PET-MAD-S 1.6 (machine-learned potential) gives BaZr2As2 [I4/mmm] a GH of 22.93 GPa, a Young's modulus E in the Hill approximation of 60.28 GPa, a C11 of 97.55 GPa, a C12 of 33.48 GPa, a C13 of 37.49 GPa and a C33 of 77.83 GPa.